With DD-r²SCANH, we obtain for Te substituting for Sn in Sr2SnO4 [P42/ncm] (1 in 4) a calculated energy gap between occupied and unoccupied states of 3.059 eV.